First-principles data

When Ge3Te2O12 (P21/c) is calculated with hybrid DFT (HSE06), the formation energy is -1.24 eV/atom.